Crystal & Symmetry & Method & Result \\
\hline
Sr3CaBr6Cl2 & C2/m & r²SCAN+rVV10 shifted to the HSE06 gap & long-wavelength refractive index 1.71; optical dielectric constant 2.94; index of refraction at 589 nm 1.74; long-wavelength birefringence 0.029; birefringence (λ = 589 nm) 0.031; V$_d$ 37 \\
CsAg$_2$MoBr$_8$ & P-1 & r²SCAN+U+rVV10 & Mo magnetic moment 2.28 Bohr magnetons \\
orthorhombic perovskite YGaO$_3$ & - & GW (G₀W₀@r²SCAN) & calculated smallest direct band-gap energy E$_g$,dir 6.43 eV; quasiparticle weight at the valence band maximum 0.79; quasiparticle renormalization factor Z at the CBM 0.84; bandgap calculated with spin–orbit coupling (SOC) 6.42 eV; calculated direct band gap with SOC 6.42 eV \\
LaPdCuGe$_2$ & P4/nmm & r²SCAN & shear modulus G 44.7 GPa; E-modulus 118 GPa; Poisson's ratio (μ) 0.32; crystal density 7.98 g/cm³; bulk modulus under hydrostatic loading 108 GPa; universal elastic anisotropy (A$_U$) 0.50 \\